First-principles data

Task: estimate the HSE06 ΔSCF result for a Si atom (bonded to 3 C at 1.87 to 1.90 Å and 1 S at 2.27 Å; bonded to the added S; 0.8 Å into the 4H-SiC from the interface at the Si face (0001) of 4H-SiC) at a Si dangling bond (backed by three C) with added SH (charge 0; 0.8 Å into the amorphous SiO2 from the interface at the Si face (0001) of 4H-SiC) in a stack of SiO2/4H-SiC (polar faces) (remark: atoms' shifts narrowly missed their lab check; one small model of the interface; the frozen core made Si's shifts 12% too large in test molecules).
Answer: Si 2p core-level shift (CLS) referenced to the same atom in the defect-free cell 0.98 eV